DFT results

Crystal & Symmetry & Method & Result \\
\hline
Cu3MgV4O14 (copper magnesium vanadium oxide) & No. 1 & r2SCAN+U & thermal-conductivity-weighted median phonon mean free path Λ_50 at 300 K (Boltzmann transport, r2SCAN with Hubbard U) 4.0 nm; 4-phonon to total scattering rate ratio τ_4ph⁻¹/τ_tot⁻¹ for heat-carrying modes (phonon BTE, r2SCAN+U, 300 K) 34.2 % \\
LiV(HAsO4)(AsO4) & No. 7 & r2SCAN+U & thermal-conductivity-weighted median phonon mean free path Λ_50 at 300 K (Boltzmann transport, r2SCAN with Hubbard U) 26.2 nm; 4-phonon to total scattering rate ratio τ_4ph⁻¹/τ_tot⁻¹ for heat-carrying modes (phonon BTE, r2SCAN+U, 300 K) 18.0 % \\
FeVMoO7 & P-1 & r2SCAN+U & thermal-conductivity-weighted median phonon mean free path Λ_50 at 300 K (Boltzmann transport, r2SCAN with Hubbard U) 1.8 nm; 4-phonon to total scattering rate ratio τ_4ph⁻¹/τ_tot⁻¹ for heat-carrying modes (phonon BTE, r2SCAN+U, 300 K) 35.2 % \\
NiGeO2 & No. 1 & r2SCAN+U & thermal-conductivity-weighted median phonon mean free path Λ_50 at 300 K (Boltzmann transport, r2SCAN with Hubbard U) 21.0 nm; 4-phonon to total scattering rate ratio τ_4ph⁻¹/τ_tot⁻¹ for heat-carrying modes (phonon BTE, r2SCAN+U, 300 K) 25.1 %; ratio of polycrystalline (50 nm grains) to single-crystal lattice thermal conductivity at 300 K in r2SCAN+U 67.9 % \\